{"formula": "Zr2Ni2Sn", "sg": "P4/mbm", "case": "r2SCAN structure", "xc": "HSE06 + Boltzmann transport with a constant mean free path", "remark": "not checked against measurements", "orbital MR (B ⊥ I, Bλ = 100 T nm, three-axis average) [%]": 1.1, "orbital MR (B ⊥ I, Bλ = 1000 T nm, three-axis average) [%]": 40, "orbital contribution to the longitudinal magnetoresistance at Bλ = 100 T nm, averaged over x, y and z [%]": 0.70, "orbital contribution to the longitudinal magnetoresistance at Bλ = 1000 T nm, averaged over x, y and z [%]": 20}
{"formula": "Si(111) with a full monolayer of CH₃ in on-top sites", "case": "F atom (in BF2; bonded to B; one of 2 alike) of reacted BF3 (split into CH3BF2 (with CH3 from the slab, with no bond to the surface) and F (on Si)), coverage 0.87 per nm²", "xc": "r²SCAN ΔSCF on r²SCAN+rVV10 geometries", "remark": "its lab check passed, but had no case like this; other products may be lower", "F 1s BE (vs. E_vac of the adsorbate-free surface, one-point calibration to experiment) [eV]": 691.81}
{"formula": "gaseous Rh(hfac)(CO)2", "case": "hfac: hexafluoroacetylacetonato", "xc": "ωB97M-V//PBE0-D3(BJ)", "ground-state multiplicity": 1}
{"formula": "clean Ru(0001)", "case": "reaction HfCp2Me2 → C12H15Hf* + H* (by C-H scission; HfCp2Me2 = bis(cyclopentadienyl)dimethylhafnium), 1.01 nm² cell", "xc": "optB88-vdW//r²SCAN+rVV10", "remark": "r2SCAN+rVV10 missed its lab check on barriers; a lower path may exist", "activation energy from the adsorbed state [eV]": 0.52, "transition-state energy relative to the separated reactants [eV]": -0.97}
{"formula": "(Zn, Nb) co-doped layered hexagonal GaN with 33.3% Zn and 16.7% Nb on the cation sites, layers held flat", "case": "stress-free, one quasi-random Ga24Zn16Nb8N48 cell", "xc": "DFT-PBEsol", "remark": "the same calculation in HSE06 missed its lab check", "computed band gap (counting any defect levels) [eV]": 1.31}
{"formula": "gas-phase dissociative electron attachment e⁻ + ZnMe(hmds) → Zn(hmds)⁻ + CH3", "case": "hmds: bis(trimethylsilyl)amido", "xc": "ωB97M-V//ωB97X-D3(BJ)", "remark": "not checked against measurements", "thermochemical threshold at 0 K [eV]": 1.50}
{"formula": "a-Si₃N₄ with 4.3 NH₂/nm² and 4.3 NH/nm²", "case": "reaction NH2* + benzaldehyde → N=C7H6* + H2O, 1.16 nm² cell", "xc": "optB88-vdW//r²SCAN+rVV10", "remark": "not checked against measurements; its edge-sharing tetrahedra may be unusually reactive; one patch of a glass that a learned potential made; the slab has a lower form", "energy change of reaction from isolated reactants to adsorbed products [eV]": -0.84, "reaction energy including product desorption, relative to the separated reactants [eV]": -0.20, "energy required to desorb the gaseous product [eV]": 0.64}
{"formula": "S substituting for one Cu atom at a depth of 2.5 Å in Cu(110)", "xc": "BEEF-vdW on rescaled rev-vdW-DF2 geometries", "remark": "the same calculation in rev-vdW-DF2 missed its lab check on pure metals", "E_f(S_Cu) referenced to H₂S(g) − H₂(g) and solid Cu [eV]": 0.71, "solute segregation energy (zero at the corresponding site 3.7 Å deep, negative where this site is more stable) [eV]": -0.05}